DFT (r2SCAN) gives monoclinic C₄H₇I₂NS₂ in Cc (+0.8% axial strain in the [010] direction) (remark: without LO-TO splitting) a highest Γ-point phonon frequency of 3157 cm^-1.

DFT (r2SCAN) predicts that rhombohedral Y₅Ti₃N₈ in R3̄m (at the lattice parameters of Y₅Zr₃N₈) has a mean nearest-neighbour (NN) spacing of 2.331 Å and an average distance from the Ti site to its 6 nearest neighbors of 2.285 Å.